DFT (r2SCAN) predicts that a Mo_i center in m-hafnium oxide (net spin moment: 1 μB for charge -3, 0 μB for charge -4) (remark: one charge is never the lowest (negative U); one charge would lose its carrier to a band; the host also self-traps holes; such values missed their lab check) has a free-to-bound emission linewidth at 0 K (hole capture in charge state -4) of 0.40 eV.
DD-r2SCAN predicts that Zr on Al's site in wurtzite AlN in P63mc (net spin 0 μB at charge +1 and 1 μB at charge 0) (remark: such values missed their lab check) has a free-to-bound emission linewidth at 0 K (hole capture in charge state 0) of 0.52 eV.
DD-r2SCAN gives a Rh_Ga center in IGZO (InGaZnO4) in P2/m, monoclinic (cation-ordered structure, total magnetic moment 2 μB for q = 0 and 1 μB for q = -1) (remark: such values missed their lab check) a free-to-bound emission linewidth at 0 K (hole capture in charge state -1) of 0.44 eV.
hybrid DFT (HSE06) gives a Fe_i center in beta-silicon nitride (net spin moment: 2 μB for charge -2, 1 μB for charge -3) (remark: the same atoms are lower as another defect; may be a broken-symmetry spin state; such values missed their lab check) a free-to-bound emission linewidth at 0 K (hole capture in charge state -3) of 0.51 eV.
DD-r2SCAN gives Mg_Si-Sn_Si in α-quartz silica (net spin moment: 1 μB for charge +1, 0 μB for charge 0) (remark: it has rearranged away from the named sites; the same atoms are lower as another defect; such values missed their lab check) an emission linewidth at 0 K for electron capture by the +1 charge state of 0.65 eV and a free-to-bound emission linewidth at 0 K (hole capture in charge state 0) of 0.65 eV.
hybrid DFT (HSE06) predicts that a Rh_Si center in 4H-silicon carbide (hexagonal Si site, spin moment 2 μB in charge state -1 and 3 μB in charge state -2) (remark: such values missed their lab check) has a free-to-bound emission linewidth at 0 K (hole capture in charge state -2) of 0.34 eV.
DD-r2SCAN predicts that a W_Hf center in ordered Hf0.5Zr0.5O2 in Pc, monoclinic (net spin moment: 1 μB for charge +1, 2 μB for charge 0) (remark: such values missed their lab check) has an emission linewidth at 0 K for electron capture by the +1 charge state of 0.56 eV.
DFT (r2SCAN) gives V_Si-V_Si in diamond cubic silicon in Fd-3m, cubic (net spin moment: 1 μB for charge +1, 0 μB for charge 0) (remark: may be a broken-symmetry spin state; such values missed their lab check) an emission linewidth at 0 K for electron capture by the +1 charge state of 0.07 eV.
HISS gives a P_O center in corundum (alumina) (net spin moment: 1 μB for charge 0, 0 μB for charge -1) (remark: such values missed their lab check) an emission linewidth at 0 K for electron capture by the 0 charge state of 0.75 eV and a free-to-bound emission linewidth at 0 K (hole capture in charge state -1) of 0.73 eV.
HISS predicts that Ga_Ge-V_Ge in α-germanium (net spin moment: 0 μB for charge -1, 1 μB for charge -2) (remark: the spin is unsure; such values missed their lab check) has an emission linewidth at 0 K for electron capture by the -1 charge state of 0.08 eV and a free-to-bound emission linewidth at 0 K (hole capture in charge state -2) of 0.05 eV.
DFT (r2SCAN) gives a Cu_C center in diamond (carbon) (net spin moment: 2 μB for charge +1, 3 μB for charge 0) (remark: the spin is unsure; such values missed their lab check) an emission linewidth at 0 K for electron capture by the +1 charge state of 0.19 eV.
HISS predicts that a N_O center in beta-gallium oxide (3-coordinate O site, mean O–Ga bond length 1.87 Å, spin-only moments 1 μB (charge 0) and 0 μB (charge -1), charge -1 in a higher-lying local minimum) (remark: the host also self-traps holes; such values missed their lab check) has a free-to-bound emission linewidth at 0 K (hole capture in charge state -1) of 0.58 eV.
hybrid DFT (HSE06) gives V_Ga-H_i in wurtzite gallium nitride in P6_3mc, hexagonal (net spin moment: 1 μB for charge +1, 2 μB for charge 0) (remark: the spin is unsure; may be a broken-symmetry spin state; such values missed their lab check) an emission linewidth at 0 K for electron capture by the +1 charge state of 0.31 eV.
DFT (r2SCAN) gives P on O's site in MgO in Fm-3m (net spin 1 μB at charge 0 and 0 μB at charge -1) (remark: such values missed their lab check) an emission linewidth at 0 K for electron capture by the 0 charge state of 0.64 eV.